Simulation summary

1. OH-terminated amorphous TiO₂ (4.1 OH nm⁻²), reaction [C4H9S]* + Hf(NMe2)4 → NMe2* + [C4H9S]Hf(NMe2)3 (Hf(NMe2)4 = tetrakis(dimethylamido)hafnium) at a full inhibitor layer of butanethiol (bound by BuSH + OH* → C4H9S* + H2O; 2.7 per nm²), less one molecule per cell,, lateral cell area: 1.46 nm²: HSE06-D3(BJ)//r²SCAN+rVV10 (remark: not checked against measurements; one patch of a glass that a learned potential made) net reaction energy with reactants and products at infinite separation 0.06 eV
2. aqueous conversion of [Mg(NH2OH)(OH)(H2O)4]⁺ (octahedral, singlet, ligand bound by 1 amine N, protonated at O on N) to [Mg(NH2OH)(OH)(H2O)3]⁺ (trigonal bipyramidal, singlet, ligand bound by 1 O on N, protonated at amine N), balanced by liquid water; ligand, in any protonation state: hydroxylamine: PBE0-D3(BJ)/SMD//B3LYP-D4 with no outer waters (remark: not checked against measurements) standard ΔG at 25 °C 17.5 kJ mol⁻¹
3. In(NH₂)₂⁻ formation through loss of neutral NH₂ in DEA to gaseous In(NH₂)₃: ωB97M-V//ωB97X-D3(BJ) (remark: not checked against measurements) thermochemical threshold Eth(0 K) 1.27 eV
4. an isolated pair of neutral Rb and Re atoms, lowest electronic state found, head-on collision, by centre-of-mass energy: scalar-relativistic r²SCAN (remark: not checked against measurements; lacks spin-orbit coupling, which matters here) minimum approach distance at an energy of 1 eV 2.341 Å, minimum approach distance at an energy of 3 eV 2.067 Å, minimum approach distance at an energy of 10 eV 1.738 Å, minimum approach distance at an energy of 30 eV 1.476 Å, minimum approach distance at an energy of 100 eV 1.186 Å
5. β-Ga₂O₃, As on the O site, threefold-coordinated O site (two tetrahedral Ga neighbors), -1 charge state, As relaxed off-site: r2SCAN closest As···Ga contact distance among Ga atoms adjacent to As or to its site before relaxation 2.24 Å, radial force constant for the shortest As–Ga contact (counting Ga atoms neighbouring As or its unrelaxed site) 14.3 eV/Å², d(As–Ga) for the 2nd–3rd closest Ga neighboring As or its starting site 2.25 Å, longitudinal force constant between As and each of the 2nd to 3rd nearest Ga atoms neighboring it or its starting site 13.3 eV/Å²
6. Mn substituting for Al at the Σ3 (111)[11̄0] symmetric tilt grain boundary in RuAl with the CsCl structure, most energetically favourable site, 1 impurity atom per 0.62 nm²: r2SCAN minimum Mn-Ru distance from the solute 2.54 Å, minimum Mn-Al distance from the solute 3.06 Å, atoms-in-molecules (AIM) charge of the Mn solute atom 0.72 e, magnetic moment of the Mn solute (Hirshfeld) 3.21 μB, Voronoi polyhedral volume of the Mn solute atom 14.4 Å^3
7. amorphous InGaZnO₄, Zn atom (bonded to 4 O; 3.36 Å from the defect) at interstitial H (charge -1; as H on metal; nearest metals Zn at 1.7 Å, Ga at 1.7 Å, Zn at 2.7 Å, Ga at 3.2 Å and Ga at 3.2 Å): LAK on r²SCAN geometries (remark: such values missed their lab check; a learned potential made the glass; usually not the lowest form at this charge) ⁶⁷Zn NMR quadrupolar coupling parameter C_Q -23.8 MHz
8. HfZrO4 in Pc, vacancy of Hf next to interstitial H, polar orthorhombic phase, Hf and Zr in alternate (001) planes, charge -3, C1 symmetry, atom: the defect's H, with 1 O as neighbours: r2SCAN ωE (stiffest axis, all other atoms clamped) 3603 cm-1, Einstein wavenumber along the intermediate principal axis (all other atoms fixed) 799 cm-1, lowest principal Einstein frequency of the atom with the rest of the lattice held fixed 450 cm-1
9. α-cristobalite SiO2(101) with 4.9 single silanols per nm², C atom (in a molecule with no bond to the surface; bonded to 3 H and Si; one of 3 alike) of intact adsorbed SiMe3(OMe), coverage 0.61 per nm²: HSE06 ΔSCF on r²SCAN+rVV10 geometries (remark: its lab check passed, but had no case like this) C 1s BE (vs. E_vac of the adsorbate-free surface, one-point calibration to experiment) 289.79 eV
10. elementary step CH₃C(O)NCH₂* + * → CH₃C(O)NCH* + H* on Ni(111): harmonic transition-state theory on RPBE//rev-vdW-DF2 log10 k_fwd (s⁻¹) at 200 °C 6.1, log10 k_fwd (s⁻¹) at 300 °C 7.3, log10 k_fwd (s⁻¹) at 400 °C 8.2, base-10 logarithm of the per-site reverse rate constant in s⁻¹ at 300 °C and unit coverages 7.8, log10 of the reactive sticking coefficient at 300 °C -4.6
11. the gas-phase dissociation MeOH → CH2OH + H, parent molecule: methanol: PBE0-D3(BJ)//ωB97X-D3(BJ) (remark: not checked against measurements) BDE(0 K) 3.91 eV
12. hydrogen-passivated (2×1) reconstruction of the germanium (001) surface, outside the reaction site, reaction H2S(g) → SH* + H* (dissociative adsorption) at the two atoms of one dimer (bare Ge and bare Ge), 2.56 nm² slab cell: r²SCAN+rVV10 ZPE correction to the activation barrier, relative to the adsorbed state -0.09 eV, ZPE correction to the transition state energy, referenced to the separated reactants -0.02 eV, ΔE_ZPE of adsorption, prior to reaction 0.07 eV, zero-point correction to ΔE_rxn, from the separated reactants to the product 0.05 eV
13. gaseous CHFI2, name: fluorodiiodomethane: ωB97M-V//ωB97X-D3(BJ) I 5p character of the orbital vacated on vertical ionization 99 %, RMS radius of the orbital vacated by vertical ionization 2.3 Å
14. a free-standing (-111) film of 5 cation layers cut from monoclinic (P21/c) ZrO2, with 2 × (O replaced by NH) on each face per 44 Å² cell: r²SCAN+rVV10 (remark: not checked against measurements; sensitive to the arrangement of H) absolute vacuum-level difference between the two surfaces 0.00 eV, ΔIP vs. bare film (bulk VBM reference, mean of both surfaces) -1.10 eV
15. reaction SbO₂Cl(g) + e⁻ → SbO₂⁺(g) + Cl⁻(g) + e⁻: r²SCAN-D4//ωB97X-D3(BJ) (remark: not checked against measurements; a ground state's spin is unsure) thermochemical threshold Eth(0 K) 9.01 eV
16. gas-phase DEA pathway from IrF₃(OH) to the fragment anion OH⁻ and its neutral counterpart IrF₃: CCSD(T)//ωB97X-D3(BJ) (remark: not checked against measurements) thermochemical threshold Eth(0 K) 1.44 eV
17. the gas-phase reaction TiCl3(NEt2) → TiHCl3 + EtN=CHMe: ωB97M(2)//PBE0-D3(BJ) (remark: not checked against measurements; the saddle lies below the separated products) one-step enthalpic barrier at 298 K 201.5 kJ mol⁻¹
18. F at an interstitial site in amorphous In-Zn oxide (In:Zn = 1:5 at. ratio), fluoride site at q = -1, F–In bond lengths 2.13 and 2.38 Å, Fermi level at the CBM, referenced to ½F₂: HSE06 (remark: a learned potential made the glass; not checked against measurements; one site in one model) energy required to form the defect in charge state -1 -3.26 eV
19. monoclinic (P21/c) ZrO2 with Ga on 6.25% of the cation sites and Ta on 6.25% of the cation sites, stress-free, one quasi-random Zr28Ga2Ta2O64 cell: HSE06 on r²SCAN+rVV10 geometries (remark: not checked against measurements) energy relative to the polar orthorhombic Pca2_1 phase -59.2 meV per formula unit
20. orthorhombic ZrSi₂ in Cmcm, No. 63, Si excess of 0.2 at.%: r²SCAN + dilute-defect thermodynamics (remark: this method missed its lab check on diffusion in compounds; a lower path may exist) Ea,eff for V_Zr-mediated diffusion along [001] at 300 °C (formation + migration) 5.14 eV, total effective activation energy along c for diffusion by vacancy pairs (divacancies) at 300 °C, formation plus migration 4.15 eV, Q_eff (Zr interstitial, ∥ c, 300 °C), formation plus migration 7.92 eV
21. gas-phase reaction ZrCp2(NMe2)2 → ZrCp2(NMe2) + NMe2: a collision-limit estimate on PBE0-D3(BJ) (remark: not checked against measurements) common logarithm of an upper bound on the high-pressure-limit rate constant in s⁻¹ at 200 °C -9.5, common logarithm of an upper bound on the high-pressure-limit rate constant in s⁻¹ at 300 °C -4.4, common logarithm of an upper bound on the high-pressure-limit rate constant in s⁻¹ at 400 °C -0.8
22. aqueous Si-N acid hydrolysis of Si(NH₂)F₂-NH₂ (SiN cluster model) with H₃O⁺, 3 extra explicit H2O, [etchant] = 1 M, associative pathway: ωB97M-V/SMD//B3LYP-D4 (remark: this method missed its lab check; another path, with a much lower barrier, may be taken instead; ωB97M-V's Si-N barriers are far below those from measured etch rates) activation free energy at 25 °C (largest rise from the reactants or any earlier minimum) 58.5 kJ mol⁻¹, log10(k_Eyring/s⁻¹) per bond at 25 °C with 1 mol/L etchant 2.5
23. isolated neutral Cr–Ta diatomic system, lowest state found, a positive value means Ta is the positive end of the dipole: scalar-relativistic r²SCAN dipole moment at R = 1.3 Å -1.47 D, dipole moment at R = 1.4 Å -1.54 D, dipole moment at R = 1.5 Å -1.52 D, dipole moment at R = 1.6 Å -1.22 D, dipole moment at R = 1.8 Å -1.06 D, dipole moment at R = 2 Å -0.85 D
24. single adatom of Ru on Co(0001) with one quarter of its top-layer sites taken by Au: RPBE (remark: the added element's arrangement is assumed) nearest-neighbor Co distance at the lowest-energy site 2.40 Å, adsorption height at the most stable site, measured from the clean surface's topmost atom 1.30 Å, QTAIM (Bader) charge at the minimum-energy site 0.01 e, abs(μ_spin) on the adatom (Hirshfeld, lowest site) 2.06 μB
25. hydroxylated MgO(111), with 13.1 bridging OH per nm², band of the Mo-O stretch of O bonded to three Mg and Mo (mixed with the skeletal bend at Mg bonded to six O; one mode per cell) at the reacting site after the step O-H* + MoO2Cl2 → O-MoO2Cl* + HCl, lateral cell size 0.9 nm²: r²SCAN+rVV10 (remark: such values missed their lab check in r2SCAN+rVV10; the product may have lower forms) harmonic vibrational frequency 761 cm-1, harmonic freq. (deuterated, H → D) 767 cm-1
26. adsorbate-free Rh (111) facet, O atom (bonded to C, and to 2 Rh of the surface) of intact adsorbed HCHO, 1.01 nm⁻² coverage: PBEsol ΔSCF on r²SCAN+rVV10 geometries (remark: not checked against measurements) chemical shift of the oxygen 1s binding energy relative to oxygen bonded to carbon in HCHO vapour, corrected by adding the work function of the adsorbate-free surface -3.57 eV
27. bare (110) face of molybdenum, inhibitor layer of (dimethylamino)dimethyl(octyl)silane (bound by SiMe2(nOct)(NMe2) → SiC12H28N* + ½ H2), lateral cell area: 1.54 nm²: rev-vdW-DF2//r²SCAN+rVV10 (remark: r2SCAN+rVV10 missed its lab check on layers' densities and losses) full-layer coverage, until sites run out or further molecules gain over 1.7 eV less than the first 2.6 molecules per nm²
28. Hf in place of one Ta atom 4.0 Å below the Al-terminated Al3Ta(110) surface: r²SCAN+rVV10 on rescaled rev-vdW-DF2 geometries (remark: the same calculation in rev-vdW-DF2 missed its lab check on pure metals) E_f(Hf_Ta) with respect to solid Hf and Ta -0.07 eV
29. isolated neutral Ar–Ti diatomic system, lowest electronic state found, relative to the separated-atom limit: scalar-relativistic LDA (remark: not checked against measurements) interatomic potential energy U(r) at r = 3 Å -0.119 eV
30. SiF₃I* on Si-terminated TaSi₂(101̄2): detailed balance with unit sticking on rev-vdW-DF2 (remark: this method missed its lab check on binding energies) log10(k_des/s⁻¹) at 200 °C 13.1, log10(k_des/s⁻¹) at 300 °C 13.6, log10(k_des/s⁻¹) at 400 °C 13.8
31. amorphous In-Ga-Zn-O (In:Ga:Zn = 5:1:6), O atom (neighbours Zn at 1.99 Å (which has 4 O), In at 2.12 Å (5 O), In at 2.16 Å (5 O)), quenched structure 2, no defects, broadening of 1 eV, energy axis shifted so the ZnO peak matches experiment: r²SCAN with a full core hole (remark: not checked against measurements; a learned potential made the glass) O K-edge absorption cross section at the 1st of 4 peaks 0.97 Mb, O K-edge XAS intensity at the top of peak 2 of 4 (as a cross section) 0.66 Mb, O K-edge XANES peak cross-section (peak 3 of 4) 0.68 Mb, O K-edge XAS peak cross-section (peak 4 of 4) 0.46 Mb
32. CC(CF3)O adsorbed on Ru(0001): rev-vdW-DF2 shortest C-Ru distance (adsorbate C, surface Ru) 2.01 Å, shortest O-Ru distance (adsorbate O, surface Ru) 2.07 Å, maximum C-C bond length within the adsorbate 1.52 Å, intramolecular C–O bond length of the adsorbed species 1.35 Å, maximum C-F bond length within the adsorbate 1.36 Å